Computed values

When the gas-phase dissociative electron attachment e⁻ + PdCp(OH) → PdCp⁻ (rearranged) + OH is calculated with PBE0-D3(BJ)//ωB97X-D3(BJ) (remark: not checked against measurements; a ground state's spin is unsure), the thermochemical threshold energy at 0 K is 1.41 eV.
We ran ωB97M-V//ωB97X-D3(BJ) on the gas-phase dissociative electron attachment e⁻ + SiH2(OMe) → SiH2⁻ + OCH3 (remark: not checked against measurements) and found that its thermochemical threshold energy at 0 K is 2.58 eV.